Computed values

According to PBEsol on HSE06 geometries, the model's 3 In atoms bonded to three O and two As in the In0.5Ga0.5As in a stack of Al2O3/In0.5Ga0.5As(001) with the substrate ending in a cation plane (remark: atoms' shifts narrowly missed their lab check; one small model of the interface; the alloy is an ordered stand-in) has a mean initial-state ΔBE(In 3d) relative to the In0.5Ga0.5As interior average of -0.23 eV, a lower end of the range of initial-state In 3d binding energy shifts from the average line inside the In0.5Ga0.5As of -0.53 eV and a max. initial-state In 3d CLS (vs. In0.5Ga0.5As-interior average) of -0.01 eV.